Computed values

YPaSe4 [C2/m], at 300 K by r2SCAN+rVV10 -> third- to second-order force ratio F3/F2 in percent at classical thermal displacements 19, percentage share of four-phonon interactions in the scattering of heat-conducting phonons 11, percentage of κ_lat carried by phonon coherences 1
D1a MoNi4, at 300 K by DFT (r2SCAN) -> third- to second-order force ratio F3/F2 in percent at classical thermal displacements 15, percentage share of four-phonon interactions in the scattering of heat-conducting phonons 11, percentage of κ_lat carried by phonon coherences 1
CsHoCoSe3 [Cmcm], at 300 K by r2SCAN+rVV10 -> third- to second-order force ratio F3/F2 in percent at classical thermal displacements 21, percentage share of four-phonon interactions in the scattering of heat-conducting phonons 14, percentage of κ_lat carried by phonon coherences 4
zinc-blende aluminum arsenide, at 300 K by DFT (r2SCAN) -> third- to second-order force ratio F3/F2 in percent at classical thermal displacements 16, percentage share of four-phonon interactions in the scattering of heat-conducting phonons 18, percentage of κ_lat carried by phonon coherences 0.00